Compound & Symmetry & System & Functional & Remark & Electronic DOS in a window of about ±0.4 eV centered on the Fermi energy [states/eV per atom] & ΔE vs. the undeformed cell [meV atom⁻¹] & Uniaxial stress (tension positive) [GPa] \\
\hline
Ti2Co5NiAl4 & I4/mmm & +1.5% uniaxial strain along [001], other dimensions held & HISS & doubtful: the cells may differ in a second way, such as a distortion that only some of them made, so their differences needn't come from the stated change & 0.355 & -6.972 & -1.618 \\